[r2SCAN+rVV10] orthorhombic ZnNa2I4 (space group Pnma), window: 120 400: position of the strongest Raman peak between 120 and 400 cm⁻¹ = 123 cm-1, scattering efficiency S of the strongest band at Raman shifts from 120 to 400 cm⁻¹ = 191.8 10⁻⁹ per cm and steradian, combined scattering efficiency of all Raman peaks from 120 to 400 cm⁻¹ (longitudinal optical phonons omitted) = 236.0 10⁻⁹ per cm and steradian, area of the most intense Raman band in the 120–400 cm⁻¹ range as a percentage of the full-spectrum area = 34 %, maximum phonon frequency ω_max at the Gamma point (no NAC) = 194 cm-1